Computed values

Within r2SCAN, an In atom (bonded to 5 O; to 6 O without the defect; 2.19 Å from the defect) at an O vacancy (charge +2; the missing O was bonded to 2 In and 2 Zn; nearest metals Zn at 1.9 Å, In at 2.2 Å, In at 2.3 Å, Zn at 2.5 Å and In at 3.6 Å) in amorphous InGaZnO_x (In/Ga/Zn molar ratio 3/1/2) (remark: such values missed their lab check, which had only other elements; a learned potential made the glass; the sign means little, as η is near 1) is found to have a nuclear quadrupole interaction constant C_Q(¹¹⁵In) of -315 MHz and an asymmetry η$_{Q}$ of the quadrupole coupling tensor of 0.90.